{"compound": "Al2GaAs3", "space_group": "I-4m2", "system": "(100) surface, 10.0 Å slab", "method": "PET-OMat-S (machine-learned potential)", "specific surface energy [J m-2]": 0.67}
{"compound": "CsCl-type ruthenium monoaluminide", "system": "(110) surface, 8.4 Å slab", "method": "r²SCAN", "specific surface energy [J m-2]": 2.44}
{"compound": "AlBN2", "space_group": "P3m1", "system": "(11-20) surface, 8.6 Å slab", "method": "PW91", "remark": "doubtful: it includes the strain energy of another functional's geometry", "specific surface energy [J m-2]": 1.14}
{"compound": "α-tellurium(IV) oxide", "space_group": "P4_12_12", "system": "(001) surface, 5.6 Å slab", "method": "PET-OMat-S (machine-learned potential)", "specific surface energy [J m-2]": 0.78}